DFT results

- parallel-plate capacitor of wurtzite-type GaN(0001) with both Mo(110) plates grounded, 8 cation planes thick, bcc Mo strained to fit the film, abrupt single-domain model, planes counted from the interface that the polarization points away from: r²SCAN+rVV10 (remark: not checked against measurements) electronic density of states D(E<sub>F</sub>) in cation layer 1 0.025 per eV per cation, electronic density of states D(E<sub>F</sub>) in cation layer 2 0.0021 per eV per cation, electronic density of states D(E<sub>F</sub>) in cation layer 3 0.00029 per eV per cation, electronic density of states D(E<sub>F</sub>) in cation layer 4 6.9e-05 per eV per cation, electronic density of states D(E<sub>F</sub>) in cation layer 5 0.00023 per eV per cation, electronic density of states D(E<sub>F</sub>) in cation layer 6 0.0017 per eV per cation
- short-circuited Ru(0001)/Hf<sub>0.5</sub>Zr<sub>0.5</sub>O<sub>2</sub>(111)/Ru(0001) capacitor with a polar Pca2_1 film, 6 cation planes thick, ordered alloy, hcp Ru strained to fit the film, abrupt single-domain model, polarization counted from cubic fluorite, with 1/2 O removed for each outermost cation at its top interface, polarized toward the top interface, planes counted from the interface that the polarization points away from: r²SCAN+rVV10 (remark: not checked against measurements) electronic density of states D(E<sub>F</sub>) in cation layer 1 0.095 per eV per cation, electronic density of states D(E<sub>F</sub>) in cation layer 2 0.0057 per eV per cation, electronic density of states D(E<sub>F</sub>) in cation layer 3 0.00032 per eV per cation, electronic density of states D(E<sub>F</sub>) in cation layer 4 0.00035 per eV per cation, electronic density of states D(E<sub>F</sub>) in cation layer 5 0.0088 per eV per cation, electronic density of states D(E<sub>F</sub>) in cation layer 6 0.17 per eV per cation
- LaNiO<sub>3</sub>/t-BaTiO<sub>3</sub> (P4mm)/LaNiO<sub>3</sub> (001) junction with LaO-terminated electrodes at zero bias (short circuit), 17 cation planes thick, ending in TiO2, cubic perovskite LaNiO3 strained to fit the film, abrupt single-domain model, planes counted from the interface that the polarization points away from: r²SCAN+rVV10 (remark: not checked against measurements) electronic density of states D(E<sub>F</sub>) in cation layer 1 0.025 per eV per cation, electronic density of states D(E<sub>F</sub>) in cation layer 2 7.5e-05 per eV per cation, electronic density of states D(E<sub>F</sub>) in cation layer 3 0.0024 per eV per cation, electronic density of states D(E<sub>F</sub>) in cation layer 4 1.3e-05 per eV per cation, electronic density of states D(E<sub>F</sub>) in cation layer 5 0.0011 per eV per cation, electronic density of states D(E<sub>F</sub>) in cation layer 6 3.5e-05 per eV per cation
- short-circuited V(001)/PbTiO<sub>3</sub>(001)/V(001) capacitor with a tetragonal P4mm film, 16 cation planes thick, ending in TiO2 below and PbO above, bcc V strained to fit the film, abrupt single-domain model, polarized toward the top interface, planes counted from the interface that the polarization points away from: r²SCAN+rVV10 (remark: not checked against measurements; the electrode is strained by up to 7.9%) electronic density of states D(E<sub>F</sub>) in cation layer 1 0.38 per eV per cation, electronic density of states D(E<sub>F</sub>) in cation layer 2 0.0076 per eV per cation, electronic density of states D(E<sub>F</sub>) in cation layer 3 0.13 per eV per cation, electronic density of states D(E<sub>F</sub>) in cation layer 4 0.0012 per eV per cation, electronic density of states D(E<sub>F</sub>) in cation layer 5 0.090 per eV per cation, electronic density of states D(E<sub>F</sub>) in cation layer 6 0.00078 per eV per cation
- short-circuited Au(001)/BaTiO<sub>3</sub>(001)/Au(001) capacitor with a tetragonal P4mm film, 16 cation planes thick, ending in TiO2 below and BaO above, fcc Au strained to fit the film, abrupt single-domain model, polarized toward the top interface, planes counted from the interface that the polarization points away from: r²SCAN+rVV10 (remark: not checked against measurements) electronic density of states D(E<sub>F</sub>) in cation layer 1 0.052 per eV per cation, electronic density of states D(E<sub>F</sub>) in cation layer 2 0.0036 per eV per cation, electronic density of states D(E<sub>F</sub>) in cation layer 3 0.0048 per eV per cation, electronic density of states D(E<sub>F</sub>) in cation layer 4 6e-05 per eV per cation, electronic density of states D(E<sub>F</sub>) in cation layer 5 0.00032 per eV per cation, electronic density of states D(E<sub>F</sub>) in cation layer 6 2.1e-06 per eV per cation
- shorted metal-ferroelectric-metal structure of Pca2_1 Hf<sub>0.5</sub>Zr<sub>0.5</sub>O<sub>2</sub>(001) with Ti-terminated TiN(111) as top and bottom electrodes, 6 cation planes thick, ordered alloy, rock-salt TiN strained to fit the film, abrupt single-domain model, polarization counted from cubic fluorite, planes counted from the interface that the polarization points away from: r²SCAN+rVV10 (remark: not checked against measurements; the film became distorted at an interface) electronic density of states D(E<sub>F</sub>) in cation layer 1 0.24 per eV per cation, electronic density of states D(E<sub>F</sub>) in cation layer 2 0.015 per eV per cation, electronic density of states D(E<sub>F</sub>) in cation layer 3 0.0032 per eV per cation, electronic density of states D(E<sub>F</sub>) in cation layer 4 0.013 per eV per cation, electronic density of states D(E<sub>F</sub>) in cation layer 5 0.054 per eV per cation, electronic density of states D(E<sub>F</sub>) in cation layer 6 0.32 per eV per cation
- parallel-plate capacitor of wurtzite-type Al<sub>0.67</sub>Sc<sub>0.33</sub>N(0001) with both Pt(111) plates grounded, 8 cation planes thick, ordered alloy with zigzag chains of the rarer cation, fcc Pt strained to fit the film, abrupt single-domain model, with Al in place of all the outermost cations at its top interface, polarized away from the top interface, planes counted from the interface that the polarization points away from: r²SCAN+rVV10 (remark: not checked against measurements) electronic density of states D(E<sub>F</sub>) in cation layer 1 0.0067 per eV per cation, electronic density of states D(E<sub>F</sub>) in cation layer 2 0.0034 per eV per cation, electronic density of states D(E<sub>F</sub>) in cation layer 3 0.00050 per eV per cation, electronic density of states D(E<sub>F</sub>) in cation layer 4 0.00012 per eV per cation, electronic density of states D(E<sub>F</sub>) in cation layer 5 0.00034 per eV per cation, electronic density of states D(E<sub>F</sub>) in cation layer 6 0.00082 per eV per cation
- parallel-plate capacitor of wurtzite-type Al<sub>0.67</sub>Sc<sub>0.33</sub>N(0001) with both Mo(110) plates grounded, 10 cation planes thick, ordered alloy with zigzag chains of the rarer cation, bcc Mo strained to fit the film, abrupt single-domain model, planes counted from the interface that the polarization points away from: r²SCAN+rVV10 (remark: not checked against measurements) electronic density of states D(E<sub>F</sub>) in cation layer 1 0.042 per eV per cation, electronic density of states D(E<sub>F</sub>) in cation layer 2 0.0046 per eV per cation, electronic density of states D(E<sub>F</sub>) in cation layer 3 0.00060 per eV per cation, electronic density of states D(E<sub>F</sub>) in cation layer 4 7.1e-05 per eV per cation, electronic density of states D(E<sub>F</sub>) in cation layer 5 1.7e-05 per eV per cation, electronic density of states D(E<sub>F</sub>) in cation layer 6 3.1e-05 per eV per cation